## WMo4 in C2/m, Ta substituting for Mo (next to 6 Mo and 2 W), 12.5% Ta
r2SCAN results
N(E) within ~0.4 eV of E_F: 0.485 states/eV per atom

## HfTi2C3 in P-3m1
PBE results
N(E) within ~0.4 eV of E_F: 0.163 states/eV per atom

## TiVO4 in Cmmm, No. 65
r2SCAN results
N(E) within ~0.4 eV of E_F: 0.385 states/eV per atom
electron spin polarization in an energy window around E_F: 99.42 %
largest local magnetic moment (spin contribution): 0.795 μB

## Hf2Ge in I4/mcm, No. 140, neutral interstitial O atom, 24-atom cell
PBE results
N(E) within ~0.4 eV of E_F: 0.417 states/eV per atom